{"formula": "TiSrO3", "sg": "Pm-3m", "case": "cubic perovskite-type, shear loading on the (001)[110] system, other σij = 0", "xc": "r2SCAN", "remark": "in r2SCAN the structure is unstable, or nearly so, even before it's strained", "d(Sr–O) of the most stretched bond at shear strain γ = 17.5% [angstrom]": 2.960, "d(Sr–O) of the most stretched bond at shear strain γ = 21% [angstrom]": 3.009, "d(Sr–O) of the most stretched bond at shear strain γ = 24.5% [angstrom]": 3.060, "d(Sr–O) of the most stretched bond at shear strain γ = 28% [angstrom]": 3.118, "d(Sr–O) of the most stretched bond at shear strain γ = 31.5% [angstrom]": 3.182, "d(Sr–O) of the most stretched bond at shear strain γ = 35% [angstrom]": 3.254}